First-principles data

With PBE, we obtain for a (010) slab of ordered Hf<sub>0.4</sub>Zr<sub>0.6</sub>N [No. 71] (d<sub>slab</sub> = 4.5 Å) (remark: doubtful: it includes the strain energy of another functional's geometry) a surface energy γ of 1.43 J/m2.
With WC, we obtain for a (11-20) slab of ZnBe<sub>3</sub>S<sub>2</sub>Se<sub>2</sub> [No. 160] (d<sub>slab</sub> = 3.6 Å) (remark: doubtful: it includes the strain energy of another functional's geometry) a surface energy γ of 0.47 J/m2.